compound  symmetry  system  functional  remark  result
Al2As5In4N  P3m1  -1% equibiaxial strain in (0001)  N12  -  energy relative to the unstrained cell 2.135 meV/atom; mean in-plane stress, positive in tension -1.359 GPa
AlB2-type NbB2  P6/mmm  +3.6% biaxial strain in the (10-10) plane  MACE-MPA-0 (machine-learned potential)  -  energy relative to the unstrained cell 42.79 meV/atom; mean in-plane stress, positive in tension 19.49 GPa
Co3MnPd  Imm2  -  HSE06  doubtful: the cell isn't fully relaxed  energy of formation -0.3 eV per atom
CaPdSn2  Pnma  -  PET-OMAD-S (machine-learned potential)  -  bulk modulus 66 GPa
CuIn4AlO8  F-43m  -  PBEsol  -  energy of formation -1.6 eV per atom
ordered AlP0.375Sb0.625  P3m1  -  BEEF-vdW  -  volume 27 Å³ per atom
alpha-titanium  P63/mmc  +4.5% shear deformation between [0001] and [11-20]  MEAM (force field)  -  energy relative to the unstrained cell 4.264 meV/atom; shear stress 1.723 GPa
NbRh  P4/mmm  -  PBEsol  -  density of states within about 0.2 eV of the Fermi level 0.814 states/eV per atom; mean Fermi velocity 6.102 10⁵ m/s
carbon dioxide (CO2)  P42/mnm  -  vdW-DF-cx  -  mean electron mass 0.78 electron masses
SbGaS2Se  Cmc21  -  PBEsol+D3(BJ)  -  volume 23 Å³ per atom
Bi3In3SeTe5  Cm  -  r2SCAN  -  bulk modulus 21 GPa
C4H10S  P1  -  PET-OMat-S+D3(BJ) (machine-learned potential)  doubtful: it relaxed to a cell whose proportions differ from the given one's by over 8%  energy of formation -0.2 eV per atom
Ru3IrCo3  R3m  -  MACE-MPA-0 (machine-learned potential)  -  energy of formation 0.2 eV per atom
CrB-type tungsten monoboride  -  +2.4% equibiaxial strain in (001)  r2SCAN  -  density of states within about 0.2 eV of the Fermi level 0.421 states/eV per atom; mean Fermi velocity 6.565 10⁵ m/s; energy relative to the unstrained cell 21.55 meV/atom; mean in-plane stress, positive in tension 13.02 GPa
SrTe5Y4  R-3m  -  PET-OMat-S (machine-learned potential)  -  bulk modulus 52 GPa
Ca3IrO6  Fm-3m  -  AM05  -  net moment 0.1 μB per atom